gas-phase dissociative electron attachment e⁻ + BMe2(NH3) → BMe2⁻ + NH3 by PBE0-D3(BJ)//ωB97X-D3(BJ) (remark: not checked against measurements) → reaction threshold energy from thermochemistry at 0 K 1.01 eV
gas-phase ion-pair formation e⁻ + Si(OH)(OMe)3 → Si(OMe)3⁺ + OH⁻ + e⁻ by ωB97M-V//ωB97X-D3(BJ) (remark: not checked against measurements) → reaction threshold energy from thermochemistry at 0 K 10.19 eV
the gas-phase dissociative electron attachment e⁻ + MgEtCl → MgEt⁻ + Cl by ωB97M-V//ωB97X-D3(BJ) (remark: not checked against measurements) → reaction threshold energy from thermochemistry at 0 K 4.07 eV
gas-phase negative ion formation via e⁻ + Ge2H6 → GeH2(GeH3) + H⁻ by ωB97M-V//ωB97X-D3(BJ) (remark: not checked against measurements) → reaction threshold energy from thermochemistry at 0 K 2.70 eV
gas-phase dissociative electron attachment e⁻ + MoO2EtCl → MoO2Cl + C2H5⁻ by B2GP-PLYP-D3(BJ)//ωB97X-D3(BJ) (remark: not checked against measurements) → reaction threshold energy from thermochemistry at 0 K 3.30 eV
the gas-phase dissociative electron attachment e⁻ + SiH2(PH3) → SiH2⁻ + PH3 by r²SCAN-D4//ωB97X-D3(BJ) (remark: not checked against measurements) → reaction threshold energy from thermochemistry at 0 K -0.13 eV
gas-phase dissociative ionization e⁻ + ZnH(NMe2) → ZnH⁺ + NMe2 + 2 e⁻ by r²SCAN-D4//ωB97X-D3(BJ) (remark: not checked against measurements) → reaction threshold energy from thermochemistry at 0 K 10.85 eV
dissociative electron ionisation of isolated Si(CF3) (products: Si⁺, CF3, 2 e⁻) by r²SCAN-D4//ωB97X-D3(BJ) (remark: not checked against measurements) → reaction threshold energy from thermochemistry at 0 K 10.95 eV
gas-phase dissociative ionization e⁻ + SnCl3(OPh) → SnCl3⁺ + OPh + 2 e⁻ by ωB97M-V//ωB97X-D3(BJ) (remark: not checked against measurements) → reaction threshold energy from thermochemistry at 0 K 10.99 eV
gas-phase dissociative ionization e⁻ + TiCp(OH) → Ti(OH) + Cp⁺ + 2 e⁻ by CCSD(T)//ωB97X-D3(BJ) (remark: not checked against measurements; a ground state's spin is unsure) → reaction threshold energy from thermochemistry at 0 K 13.24 eV
the gas-phase dissociative electron attachment e⁻ + Ge(vinyl) → Ge⁻ + C2H3 by r²SCAN-D4//ωB97X-D3(BJ) (remark: not checked against measurements) → reaction threshold energy from thermochemistry at 0 K 1.50 eV
gas-phase ion-pair dissociation e⁻ + CF4 → CF3⁺ + F⁻ + e⁻ by B2GP-PLYP-D3(BJ)//ωB97X-D3(BJ) (remark: not checked against measurements) → reaction threshold energy from thermochemistry at 0 K 11.14 eV
the gas-phase dissociative electron attachment e⁻ + InH2Me → InH2⁻ + CH3 by ωB97M-V//ωB97X-D3(BJ) (remark: not checked against measurements) → reaction threshold energy from thermochemistry at 0 K 1.40 eV
gas-phase dissociative electron attachment e⁻ + GaMe2(NSi2H6) → GaMe(NSi2H6)⁻ + CH3 by r²SCAN-D4//ωB97X-D3(BJ) (remark: not checked against measurements) → reaction threshold energy from thermochemistry at 0 K 1.26 eV
Cl-atom loss on electron ionization of gaseous CHClBrI (products: CHBrI⁺ + Cl + 2 e⁻) by ωB97M-V//ωB97X-D3(BJ) → reaction threshold energy from thermochemistry at 0 K 11.11 eV
gas-phase dissociative electron attachment e⁻ + RuMe3 → RuMe2 + CH3⁻ by PBE0-D3(BJ)//ωB97X-D3(BJ) (remark: not checked against measurements) → reaction threshold energy from thermochemistry at 0 K 2.48 eV
the gas-phase dissociative ionization e⁻ + Ru(allyl)(CO)3 → Ru(allyl)(CO)2 + CO⁺ + 2 e⁻ by B2GP-PLYP-D3(BJ)//ωB97X-D3(BJ) (remark: not checked against measurements) → reaction threshold energy from thermochemistry at 0 K 15.34 eV
the gas-phase dissociative ionization e⁻ + YHEt2 → YHEt + C2H5⁺ + 2 e⁻ by ωB97M-V//ωB97X-D3(BJ) (remark: not checked against measurements) → reaction threshold energy from thermochemistry at 0 K 10.90 eV
H-loss channel forming IrF⁻ in DEA to gaseous IrHF by CCSD(T)//ωB97X-D3(BJ) (remark: not checked against measurements; a ground state's spin is unsure) → reaction threshold energy from thermochemistry at 0 K 1.03 eV
gas-phase dissociative ionization e⁻ + SiCl2(OMe) → SiCl(OMe) + Cl⁺ + 2 e⁻ by r²SCAN-D4//ωB97X-D3(BJ) (remark: not checked against measurements) → reaction threshold energy from thermochemistry at 0 K 16.03 eV
gas-phase DI process e⁻ + Si(NCO)4 → 2e⁻ + Si(NCO)3⁺ + NCO by B2GP-PLYP-D3(BJ)//ωB97X-D3(BJ) (remark: not checked against measurements) → reaction threshold energy from thermochemistry at 0 K 12.65 eV
gas-phase dissociative electron attachment e⁻ + GeH3(iPr) → GeH3 + iPr⁻ by CCSD(T)//ωB97X-D3(BJ) (remark: not checked against measurements) → reaction threshold energy from thermochemistry at 0 K 3.31 eV
gas-phase dissociative ionization e⁻ + ReO2(OMe) → ReO2 + OCH3⁺ (rearranged) + 2 e⁻ by B2GP-PLYP-D3(BJ)//ωB97X-D3(BJ) (remark: not checked against measurements) → reaction threshold energy from thermochemistry at 0 K 12.22 eV
gas-phase dissociative electron attachment e⁻ + Hf(NEtMe)3 → Hf(NEtMe)2⁻ + NEtMe by r²SCAN-D4//ωB97X-D3(BJ) (remark: not checked against measurements) → reaction threshold energy from thermochemistry at 0 K 3.71 eV